| Formula | Space group | System | Theory | Remark | Result |
|---|---|---|---|---|---|
| Y2ScAlN4 | C2/m | Sr substituting for Y, 1 in 8 | HSE06 | doubtful: it includes the strain energy of another functional's geometry | substitution energy 4.60 eV |
| In6N2P3As | P3m1 | Se substituting for P (site 1 of 3), 1 in 9 | SG4 | - | substitution energy -0.61 eV |
| iron(II) selenate (FeSeO4) | Pmn2_1 | - | PBEsol | not the ground state | elastic Debye temperature 403.8 K |
| GeNi3Pd2Si3 | Amm2 | neutral germanium-site vacancy (V_Ge), 36-atom cell, from the pure elements | r2SCAN | - | formation energy -0.73 eV |
| Co3Ni4Cu | P4mm | Rh substituting for Co (next to 8 Co and 4 Cu), 16.7% Rh | HLE17 | - | density of states within about 0.4 eV of the Fermi level 0.972 states/eV per atom; spin polarisation near the Fermi level -73.99 %; net spin moment of the cell 13.95 μB; largest spin moment on one atom 1.868 μB |
| Sr5Si4 | C2/m | (010) surface, 4.8 Å film | HSE06 | - | theoretical band gap 0.00 eV |
| CHf3N2Zr | R3m | oxygen replacing nitrogen (O_N) (next to 6 Hf), 1 in 8 | HSEsol | - | density of states within about 0.4 eV of the Fermi level 0.378 states/eV per atom |
| F6MgMn2 (0001) surface | R-3 | 15.2 Å film | r2SCAN | doubtful: the cell's symmetry or starting geometry may have kept it from a lower structure | surface energy 0.44 J/m2 |
| InS2Sc4 | Cmcm | neutral sulfur-site vacancy (V_S), 28-atom cell, from the pure elements | HSE06 | doubtful: it includes the strain energy of another functional's geometry | formation energy 4.66 eV |
| Sn6Se2S3 | C2 | - | HSE06 | - | density of states within about 0.4 eV of the Fermi level 0.227 states/eV per atom |
| PdTe4Zr | P-3m1 | - | PBEsol+SOC | - | density of states within about 0.4 eV of the Fermi level 0.487 states/eV per atom |
| ReSTe | F-43m | W substituting for Re, 1 in 16 | HSE06 | - | theoretical widest gap near the Fermi level 0.428 eV; theoretical gap between filled and empty levels 0.000 eV |
| AgC2GaV4 (11-20) surface | P-6m2 | 5.8 Å film | WC | doubtful: it includes the strain energy of another functional's geometry | surface energy 2.95 J/m2 |
| Hg2MgSe4Zn | I-4 | - | HSE12s | - | volume 26.8 Å³/atom |
| InN7Sc4Y2 | Imm2 | neutral scandium-site vacancy (V_Sc) (site 2 of 4), 28-atom cell | optB86b-vdW | - | theoretical widest gap near the Fermi level 0.844 eV; theoretical gap between filled and empty levels 0.000 eV |
| Al3Pt3Ti2 | Pmmn | - | PET-OMAD-S (machine-learned potential) | - | formation energy -0.75 eV/atom |
| LuCuAs2 | P4/nmm | (100) surface, 5.7 Å film | HSE03 | - | theoretical band gap 0.00 eV |
| LaPt2Zn2 | I4/mmm | nickel replacing zinc (Ni_Zn), 1 in 10 | HSE06 | - | density of states within about 0.4 eV of the Fermi level 0.388 states/eV per atom |
| AlGa2In2P4Sb | Pm | - | MACE-MPA-0+D3(BJ) (machine-learned potential) | - | volume 23.9 Å³/atom |
| CdO2Sn | Pmm2 | neutral cadmium on the tin site (Cd_Sn) (site 1 of 2), 24-atom cell | r2SCAN+D3(BJ) | - | mean outward shift of the defect site's first shell of neighbours 0.062 Å; largest shift of a host atom 0.130 Å |
| Mo3N7TaW3 | Cm | chromium replacing molybdenum (Cr_Mo) (site 1 of 3), 1 in 9 | r2SCAN | - | density of states within about 0.4 eV of the Fermi level 0.442 states/eV per atom; spin polarisation near the Fermi level 3.62 %; net spin moment of the cell 3.13 μB; largest spin moment on one atom 2.641 μB |
| RuAl2 | I4/mmm | Ta substituting for Ru, 1 in 9 | PET-OMat-S (machine-learned potential) | - | substitution energy 2.66 eV |
| Br6Mn2Pb | - | tellurium replacing bromine (Te_Br) (next to 3 Mn) in a sheet, 1 in 18 | BEEF-vdW | - | work function 5.81 eV |
| Pd2AsTe | P21/c | (010) surface, 16.1 Å film | AM05 | - | density of states within about 0.2 eV of the Fermi level 0.520 states/eV per atom |